Calculated properties

GGA-PBEsol gives Mg2SiGeP2As2 (C2, #5) a computed bandgap of 1.2 eV.
PET-OMat-S (machine-learned potential) predicts that Ag2Al2SSe3 (C2, #5) has a Voigt–Reuss–Hill shear modulus of 17.96 GPa, a Hill-averaged Young's modulus of 48.50 GPa, a Hill-averaged Poisson ratio of 0.350, an isotropic aggregate V_P of 4.112 km/s, an isotropic aggregate V_S of 1.975 km/s and a Debye temperature (elastic) of 228.3 K.
r²SCAN predicts that the (100) surface of BaIrCu (C2/m) (21.2 Å film) has an average nearest-neighbor distance of 2.692 Å, a vertical distance between the film's topmost and bottommost nuclei of 19.59 Å and a separation of the closest pair of atoms of 2.436 Å.
HSE predicts that La3Ta2N6 (I4/mmm) has a computed bandgap of 0.0 eV.
SevenNet-l3i5 (machine-learned potential) predicts that Nb2V2CN3 (P3m1, #156) has an elastic modulus C44 of 78.02 GPa, a Hill-averaged Poisson ratio of 0.357, an isotropic aggregate V_P of 7.984 km/s, an isotropic aggregate V_S of 3.766 km/s and a Debye temperature (elastic) of 583.8 K.
HSE predicts that the Zr2NbBi(110) surface (P4/mmm, #123) (slab thickness = 12.9 Å) (remark: doubtful: it includes the strain energy of another functional's geometry) has a surface energy γ of 1.4 J m⁻².
r²SCAN gives Cr2ZnN (Cmcm) an a-axis lattice constant of 2.742 Å, a unit cell dimension b of 4.739 Å, a c of 13.03 Å, a density of 7.196 g/cm^3, an average nearest-neighbor distance of 2.115 Å and a mean interatomic distance between chromium and its 3 nearest neighbouring atoms of 1.932 Å.
r²SCAN predicts that a nitrogen atom occupying an oxygen lattice site (next to 1 Ga) in Ca2MnGaO5 (Cm, #8) (1 in every 20 substituted) has an a-axis lattice constant of 7.691 Å, a unit cell dimension b of 14.74 Å, a c of 5.311 Å, an average distance from the dopant site to its nearest neighbor of 1.853 Å and a volume change per atom of -0.868 %.
GGA-PBEsol gives Mn substituting for Pt in B20 PtAl (P213) (12.5% Mn) a density of states N(E) averaged over approximately E_F ± 0.4 eV of 0.315 states/eV per atom, a spin polarization near E_F of -53.30 %, a net spin magnetisation per cell of 3.4 Bohr magnetons and a maximum spin magnetic moment on a single atom of 3.163 Bohr magnetons.
r²SCAN predicts that a (110) film of BaGa2Al4 (about 9 Å thick (on the ordered crystal's own axes), with Si for the outermost Ga) (remark: doubtful) has a density of states N(E) averaged over approximately E_F ± 0.2 eV of 0.250 states/eV per atom.
GGA-PBEsol predicts that LiTl2GaF6 (P-3m1, #164) has a computed maximum gap around the Fermi energy of 4.688 eV and a computed HOMO-LUMO gap of 4.688 eV.
rev-vdW-DF2 predicts that TiBi (P4/nmm) has an atomic volume of 24 Å³/atom.
PBEsol+SOC gives a neutral cerium vacancy defect in CeCuGe (P63/mmc, #194) (simulation box of 24 atoms) a density of states N(E) averaged over approximately E_F ± 0.4 eV of 2.617 states/eV per atom, a net spin magnetisation per cell of 3.684 Bohr magnetons, a maximum spin magnetic moment on a single atom of 0.537 Bohr magnetons and a maximum absolute local orbital moment of 0.525 Bohr magnetons.
HISS gives the MoRh2(001) surface (Pnma, #62) (slab thickness = 4.1 Å) an electron work function of 4.0 eV.
HSE predicts that the InAl5(110) surface (P4/mmm, #123) (slab thickness = 4.2 Å) has a computed bandgap of 0.0 eV.
GGA-PBEsol predicts that Sc2In2GaN5 (C2/m, #12) has a Voigt–Reuss–Hill shear modulus of 117.2 GPa, a Hill-averaged Young's modulus of 293.3 GPa, a Hill-averaged Poisson ratio of 0.252, an isotropic aggregate V_P of 7.266 km/s and an isotropic aggregate V_S of 4.186 km/s.
GGA-PBEsol predicts that a chlorine atom occupying a bromine lattice site in Pb2As3O6Br (P21/m, #11) (1 in every 4 substituted) has a computed maximum gap around the Fermi energy of 3.147 eV and a computed HOMO-LUMO gap of 3.147 eV.
PBEsol+D3(BJ) predicts that a silicon atom occupying an arsenic lattice site (site 3 of 4) in In2AlPAs2 (P3m1, #156) (1 in every 16 substituted) (remark: doubtful: the moment doesn't fit the electron count, so bands are partly filled on this k-mesh) has a net spin magnetisation per cell of 0.556 Bohr magnetons and a maximum spin magnetic moment on a single atom of 0.065 Bohr magnetons.
HSE predicts that CaAg2GeF8 (Cmmm, #65) has an a-axis lattice constant of 7.449 Å, a unit cell dimension b of 7.799 Å, a c of 6.741 Å, a density of 4.075 g/cm^3, an average nearest-neighbor distance of 1.982 Å and a separation of the closest pair of atoms of 1.787 Å.
r²SCAN gives a neutral Cr vacancy in TaWCr2 (P4/mmm) (32-atom cell, from the pure elements) a formation enthalpy of 2.6 eV.
r²SCAN gives a cadmium atom occupying a gallium lattice site (6-fold site) in Y3Cu2Ga9 (C2/m, #12) (1 in every 18 substituted) a density of states N(E) averaged over approximately E_F ± 0.4 eV of 0.301 states/eV per atom.
r2SCAN+D3(BJ)-ATM gives the Nb2TiVO8(010) surface (Cmmm, #65) (slab thickness = 10.0 Å) (remark: doubtful: the cells may differ in a second way, such as a distortion that only some of them made, so their differences needn't come from the stated change) a total magnetic moment per atom of 0.2 Bohr magnetons per atom.
r2SCAN+SOC predicts that Sb substituting for Si in Ta4SiSe8 (F-43m) (1 in 4) has a density of states N(E) averaged over approximately E_F ± 0.4 eV of 0.463 states/eV per atom.
r²SCAN gives a neutral phosphorus-on-aluminum antisite (site 2 of 3) in Al6P5Sb (C2, #5) (simulation box of 36 atoms) a mean outward NN displacement Δr around the defect of 0.036 Å and a maximum atomic displacement in the host lattice of 0.155 Å.